Computed values

Task: estimate the rev-vdW-DF2 on r²SCAN+rVV10 geometries result for the reaction Si-O + HF → Si-F + H-O of one molecule with one Si-O bond in amorphous La2Si2O7 (at one 1.66 Å bond picked as typical, with the attacked Si bonded to 4 O, and the leaving O to 2 Si at an angle of 118° to the bond) (remark: the same calculation in r2SCAN+rVV10 missed its lab check on reaction energies; a learned potential made the glass; other bonds change too; the search is unsure in glasses with a metal; the attacked bond doesn't fully break).
Answer: reaction energy relative to the gas-phase molecule and the pristine glass (negative = exothermic) 0.59 eV

Q: What does rev-vdW-DF2//r²SCAN+rVV10 give for the reaction AsH2* + H* → AsH* + H2(g) (elimination from an adsorbed fragment; the group's H leaves with the other site's H) at two bonded surface atoms (Ge-AsH2 and Ge-H) on Ge(110) surface with its remaining dangling bonds terminated by H (1.36 nm² simulation cell) (remark: not checked against measurements)?
A: The ΔE_rxn (separated products, best site found) is 1.15 eV.

Task: estimate the optB88-vdW//rev-vdW-DF2 result for the reaction cyclo[CH2CH2CH2CHCHCH]* → chd* + H* on Si/Ti-terminated Ti5Si3(0001) (chd: 1,3-cyclohexadiene) (remark: not checked against measurements; the program warned about an electronic state).
Answer: surface reaction energy ΔE, each adsorbate in its own cell -1.06 eV

Task: estimate the RPBE//r²SCAN+rVV10 result for the reaction Et* → CH2=CH2* + H* (ligand's decomposition on a metal; following C2H6 → Et* + H) on unpassivated Pt(111) surface (1.07 nm² simulation cell) (remark: not checked against measurements; its electronic state is in doubt).
Answer: reaction energy (negative = exothermic) -0.02 eV

Q: What does HSE06-D3(BJ)//r²SCAN+rVV10 give for the reaction O-AlMe(OiPr)* + O → O-Al(OiPr)(CH2)* + OH (hydrogen abstraction by a radical; following O-H* + AlMe2(OiPr) → O-AlMe(OiPr)* + CH4; the grafted Al is bonded to one O and one OH of the surface) on hydroxylated α-Al₂O₃(0001) with 15.3 bridging OH per nm² (computational cell spanning 1.37 nm^2) (remark: not checked against measurements)?
A: The net energy change from isolated reactants to isolated products is -0.12 eV.

Q: What does optB88-vdW//rev-vdW-DF2 give for the reaction WCl* → W* + Cl* on Si-terminated tetragonal WSi2(112) precovered with 12.1 Si per nm² (1.24 nm² cell) (remark: this method puts whole depositions too far uphill; the surface itself rearranges; the layer rearranges into a higher form than its reference, and a lower one may exist)?
A: The surface reaction energy ΔE, each adsorbate in its own cell is -0.35 eV.

Task: estimate the RPBE//rev-vdW-DF2 result for the CH₃N(CH₃)CH₂C(CH₃)O* → CH₃N(CH₃)CHC(CH₃)O* + H* step on the (001) face of Al/Cu-terminated η2-CuAl, indexed with b < c < a (remark: not checked against measurements).
Answer: surface reaction energy ΔE, each adsorbate in its own cell 0.20 eV

Task: estimate the rev-vdW-DF2 result for *CH₃C(CH₃)NCH → *CH₃C(CH₃)N + *CH on the Al-terminated (100) facet of NiAl (remark: not checked against measurements).
Answer: surface reaction energy ΔE, each adsorbate in its own cell -0.98 eV